First-principles data

Task: estimate the DFT-r2SCAN result for Pt6SeS5Te6 in P31m.
Answer: D(E) averaged from about 0.4 eV below to about 0.4 eV above EF 0.359 states/eV per atom

Task: estimate the DFT-PBE result for Fe₇Co in Im3̄m, No. 229.
Answer: D(E) averaged from about 0.4 eV below to about 0.4 eV above EF 0.858 states/eV per atom, electron spin polarization in an energy window around EF 14.35 % and largest single-site spin moment (m_max) 2.319 μ_B

Q: What does DFT-PBEsol give for sulfur substituting for nitrogen (SN) in Zr₂CN in P6̄m2, No. 187 (1 in 8)?
A: The D(E) averaged from about 0.4 eV below to about 0.4 eV above EF is 0.261 states/eV per atom.

Task: estimate the optB88-vdW result for BiTaS₄ in P6̄m2, No. 187.
Answer: D(E) averaged from about 0.4 eV below to about 0.4 eV above EF 0.627 states/eV per atom

Q: What does DFT-PBEsol give for germanium substituting for silicon (GeSi) (next to 3 Hf, 2 Si and 4 Ti) in HfTiSi₂ in Pmn2₁, No. 31 (1 in 16)?
A: The D(E) averaged from about 0.4 eV below to about 0.4 eV above EF is 0.346 states/eV per atom.

Q: What does rSCAN give for VGe3 in Pm-3n?
A: The D(E) averaged from about 0.4 eV below to about 0.4 eV above EF is 0.504 states/eV per atom, the electron spin polarization in an energy window around EF is -5.69 % and the largest single-site spin moment (m_max) is 1.872 μ_B.

Q: What does DFT-PBE give for N substituting for C (next to 4 C) in SiC in Pmm2 (under +2.4% of biaxial strain in the (010) plane, 1 in 16)?
A: The D(E) averaged from about 0.4 eV below to about 0.4 eV above EF is 0.176 states/eV per atom.

Task: estimate the r²SCAN+D3(BJ) result for a neutral cadmium vacancy (VCd) in AgCd in Pm3̄m, No. 221 (32-atom cell).
Answer: D(E) averaged from about 0.4 eV below to about 0.4 eV above EF 0.277 states/eV per atom

Q: What does AM05 give for boron substituting for carbon (BC) in Ti₄InAlC₂ in P6̄m2, No. 187 (1 in 8)?
A: The D(E) averaged from about 0.4 eV below to about 0.4 eV above EF is 0.402 states/eV per atom.

Q: What does WC give for silver substituting for palladium (AgPd) in PdPb₂ in I4/mcm, No. 140 (1 in 8)?
A: The D(E) averaged from about 0.4 eV below to about 0.4 eV above EF is 0.460 states/eV per atom.

Q: What does DFT-PBE give for SnGe₄Si₄C₃ in Cm, No. 8?
A: The D(E) averaged from about 0.4 eV below to about 0.4 eV above EF is 0.147 states/eV per atom and the ΔH_mix relative to Ge₅Si₄C₃ (Cm) and Sn₅Si₄C₃ (Cm) is 35.25 meV per atom.

Q: What does DFT-PBE give for CaMg14Nb in P-6m2?
A: The D(E) averaged from about 0.4 eV below to about 0.4 eV above EF is 0.524 states/eV per atom.

Task: estimate the PBEsol+U result for C substituting for N (site 1 of 2) in β-Cr2N in P-31m (1 in 9).
Answer: D(E) averaged from about 0.4 eV below to about 0.4 eV above EF 1.015 states/eV per atom

Q: What does DFT-PBEsol give for Co substituting for Cu in CaCuH3 in Pm-3m (1 in 8)?
A: The D(E) averaged from about 0.4 eV below to about 0.4 eV above EF is 0.125 states/eV per atom.

Task: estimate the DFT-PBE result for L12 PdCu3 in Pm-3m.
Answer: D(E) averaged from about 0.4 eV below to about 0.4 eV above EF 0.367 states/eV per atom, G_Hill 48.41 GPa, Young's modulus (Voigt–Reuss–Hill average) 131.0 GPa, stiffness matrix element C11 184.9 GPa, stiffness matrix element C12 130.6 GPa and stiffness matrix element C44 71.24 GPa

Q: What does DFT (LDA) give for In₆Al₂N₇As in Cm, No. 8?
A: The D(E) averaged from about 0.4 eV below to about 0.4 eV above EF is 0.064 states/eV per atom.

Q: What does WC give for phosphorus substituting for nitrogen (PN) (site 1 of 3) in Ti₈CN₇ in Cmmm, No. 65 (7.14% P)?
A: The D(E) averaged from about 0.4 eV below to about 0.4 eV above EF is 0.407 states/eV per atom.

Q: What does LAK give for a neutral tin vacancy (VSn) in SnP₃ in R3̄m, No. 166 (32-atom cell) (remark: doubtful: the average over energy may be far from the value at the Fermi level itself, and can even change the other way)?
A: The D(E) averaged from about 0.4 eV below to about 0.4 eV above EF is 0.176 states/eV per atom.

Q: What does DFT-r2SCAN give for hafnium substituting for tantalum (HfTa) in TiTaAl₂ in Cmmm, No. 65 (1 in 9)?
A: The D(E) averaged from about 0.4 eV below to about 0.4 eV above EF is 0.569 states/eV per atom.

Task: estimate the DFT (LDA) result for neutral interstitial palladium (Pdᵢ) in RuPdSi₄ in R3̄m, No. 166 (24-atom cell).
Answer: D(E) averaged from about 0.4 eV below to about 0.4 eV above EF 0.302 states/eV per atom

Q: What does DFT-PBE give for a neutral Te vacancy (site 1 of 3) in 1T'-TaTe2 in C2/m (27-atom cell)?
A: The D(E) averaged from about 0.4 eV below to about 0.4 eV above EF is 0.430 states/eV per atom.

Q: What does r²SCAN+rVV10 give for a neutral tantalum vacancy (VTa) (site 2 of 2) in TaC in P6₃mc, No. 186 (32-atom cell)?
A: The D(E) averaged from about 0.4 eV below to about 0.4 eV above EF is 0.344 states/eV per atom.

Q: What does DFT-r2SCAN give for yttrium substituting for lanthanum (YLa) (site 2 of 2) in La₃Al₁₁ in C2/m, No. 12 (1 in 6)?
A: The D(E) averaged from about 0.4 eV below to about 0.4 eV above EF is 0.325 states/eV per atom.

Q: What does DFT-PBEsol give for a neutral hafnium vacancy (VHf) in Hf₂CSn MAX phase (32-atom cell)?
A: The D(E) averaged from about 0.4 eV below to about 0.4 eV above EF is 0.300 states/eV per atom.

Task: estimate the DFT-PBE result for Si substituting for Ge (next to 4 Sn) in SnGe2 in P3m1 (1 in 16).
Answer: D(E) averaged from about 0.4 eV below to about 0.4 eV above EF 0.089 states/eV per atom

Q: What does DFT-PBE give for TiP-type ZrAs in P6₃/mmc, No. 194?
A: The D(E) averaged from about 0.4 eV below to about 0.4 eV above EF is 0.358 states/eV per atom.

Task: estimate the DFT-PBEsol result for Hf₅Zr in P6̄m2, No. 187.
Answer: D(E) averaged from about 0.4 eV below to about 0.4 eV above EF 0.911 states/eV per atom

Q: What does PBE+D3 give for Na3N in P6/mmm?
A: The D(E) averaged from about 0.4 eV below to about 0.4 eV above EF is 0.122 states/eV per atom.

Task: estimate the LAK result for W₂GeSi₃ in P2/m, No. 10.
Answer: D(E) averaged from about 0.4 eV below to about 0.4 eV above EF 0.107 states/eV per atom

Task: estimate the DFT-PBE result for molybdenum substituting for tantalum (Mo_Ta) in TaNbVN₃ in R3, No. 146 (1 in 4).
Answer: D(E) averaged from about 0.4 eV below to about 0.4 eV above EF 0.141 states/eV per atom

Q: What does revTPSS give for Li₂SrPbN₂ in Fmmm, No. 69?
A: The D(E) averaged from about 0.4 eV below to about 0.4 eV above EF is 0.174 states/eV per atom.

Q: What does DFT-PBEsol give for TaNb₂V₃N₆ in Amm2, No. 38?
A: The D(E) averaged from about 0.4 eV below to about 0.4 eV above EF is 0.314 states/eV per atom and the ΔH_mix relative to TaNb₅N₆ (P6̄2m) and TaV₅N₆ (P6̄2m) is 20.91 meV per atom.